KHg2 (Imma)
functional: DFT (r2SCAN)
shear modulus: 6 GPa
Young's modulus: 16 GPa

Nb6PtPb (F4132)
functional: DFT (r2SCAN)
net moment: 0.00 μB per atom

LiAl4 (Cmmm)
functional: r²SCAN, for the best-conducting or the mean polarisation
energy of the lowest plasmon for the best-conducting or the mean polarisation: 15.01 eV

Ca122 (CaFe2As2) (I4/mmm)
functional: DFT (r2SCAN)
volume: 18.6 Å³ per atom

Li3Ga3Ge (P-4m2)
functional: DFT (r2SCAN)
net moment: 0.00 μB per atom

ZnBeTe2 (Pca21)
functional: DFT (r2SCAN)
energy of formation: -0.51 eV per atom

CsCuO (Cmcm)
functional: r²SCAN+U
net moment: 0.00 μB per atom

trivanadium heptoxide (V3O7) (R3m)
functional: r²SCAN+U
remark: the magnetic order is undecided
net moment: 0.10 μB per atom

YCoAl5 (P4/mmm)
functional: DFT (r2SCAN)
density: 3.94 g/cm³
energy above competing phases: 13 meV/atom
cohesive energy: 4.28 eV/atom
states at Fermi level: 0.26 per eV per atom

lanthanum nickel manganite (La2NiMnO6) (P21/c), double counting: following, bands: r2scan, kelvin: 600, wavelength: 633
functional: r²SCAN+DMFT at 600 K with no U on the anions
absorption coefficient at 633 nm by DMFT: 0.0 per μm

PtSnO4 (210) surface (P-421m)
functional: DFT (r2SCAN)
remark: may be polar
surface energy: 1.79 J/m²

SrZnSnBi (I4/mmm)
functional: DFT (r2SCAN)
volume: 29.3 Å³ per atom

GeSe (C2/m)
functional: r²SCAN+rVV10
density: 4.57 g/cm³
energy above competing phases: 80 meV/atom
cohesive energy: 3.54 eV/atom
states at Fermi level: 0.05 per eV per atom
experiment: GeSe (Pnma): density = 5.6 g/cm³, cohesive energy = 642 kJ/mol (heats of formation)

Cs2HgSnSe4 (I-42m)
functional: r²SCAN+rVV10
calculated least direct gap: 1.90 eV

AgBi8Cu7O8Se2S6 (Pm)
functional: r²SCAN+rVV10
shear modulus: 34 GPa
Young's modulus: 91 GPa

CuSbTeSe (P21/m)
functional: hybrid DFT (HSE06)
energy of formation: -0.21 eV per atom